Within r²SCAN, Sb(Mg) in KMgScN2 (P-4m2) (1 in 8) (remark: doubtful) is found to have a total spin magnetic moment of the cell of 0.186 μB and a maximum local spin moment of 0.005 μB.

Within GGA-PBEsol, P(O) (site 1 of 3) in GeSi3O8 (Cmmm) (1 in 16) is found to have a total spin magnetic moment of the cell of 1 μB and a maximum local spin moment of 0.339 μB.

Sb substituting for Si in Mg2SnSiO6 (R3) (1 in 4) was studied in revTPSS, where its total spin magnetic moment of the cell equals 0.926 μB and its maximum local spin moment equals 0.220 μB.

Sb(Te) in W2Se3Te (P3m1) (1 in 4) was studied in PBE+D3(BJ) (remark: doubtful: the moment doesn't fit the electron count, so bands are partly filled on this k-mesh), where its total spin magnetic moment of the cell equals 0.618 μB and its maximum local spin moment equals 0.071 μB.

Within GGA-PBE, Vac(Nb) (q = 0) in Li2SbNbO6 (R3) (40-atom cell) is found to have a total spin magnetic moment of the cell of 5 μB and a maximum local spin moment of 0.649 μB.

Vac(Mo) (q = 0) (next to 6 Se) in WMo3S4Se4 (P3m1) (36-atom cell) was studied in DFT-LDA, where its total spin magnetic moment of the cell equals 0.001 μB and its maximum local spin moment equals 0.000 μB.

Cd(Al) in AlInGa2O6 (R3) (1 in 4) was studied in PBEsol+D3(BJ), where its total spin magnetic moment of the cell equals 1 μB and its maximum local spin moment equals 0.139 μB.

Vac(F) (q = 0) (site 1 of 3) in Mg3FeF8 (Cmmm) (24-atom cell) was studied in PW91, where its total spin magnetic moment of the cell equals 7 μB and its maximum local spin moment equals 3.530 μB.

Within r2SCAN+D3(BJ)-ATM, Ba(Zr) (q = 0) in Ba2ZrTiO6 (P4mm) (40-atom cell) (remark: doubtful: the moment doesn't fit the electron count, so bands are partly filled on this k-mesh) is found to have a total spin magnetic moment of the cell of 1.333 μB and a maximum local spin moment of 0.145 μB.

N(O) (4-fold site) in SnSiO4 (Cmmm) (under +3% of biaxial strain in the (010) plane ({110} on the underlying tetragonal axes), 12.5% N) was studied in GGA-PBE, where its total spin magnetic moment of the cell equals 1 μB and its maximum local spin moment equals 0.592 μB.

Nb substituting for Ti in Pb2HfTiO6 (Pmm2) (1 in 4) was studied in GGA-PBEsol (remark: doubtful), where its total spin magnetic moment of the cell equals 0.112 μB and its maximum local spin moment equals 0.030 μB.

Within GGA-PBE, C(N) (site 3 of 3) in Al5GaN6 (P31m) (5.56% C) is found to have a total spin magnetic moment of the cell of 1 μB and a maximum local spin moment of 0.170 μB.

Zn(Al) in AlBN2 (P-4m2) (1 in 8) was studied in r²SCAN (remark: doubtful), where its total spin magnetic moment of the cell equals 1 μB.

Within GGA-PBE, F(i) (q = 0) in rutile NiF2 (24-atom cell) (remark: doubtful) is found to have a total spin magnetic moment of the cell of 0.124 μB and a maximum local spin moment of 1.749 μB.

Nb(Hf) in HfZr4O10 (I4/m) (1 in 4) was studied in GGA-PBE, where its total spin magnetic moment of the cell equals 1 μB.

Pb(Al) in AlSb (P3m1) (1 in 18) was studied in HSE (remark: doubtful), where its total spin magnetic moment of the cell equals 1 μB.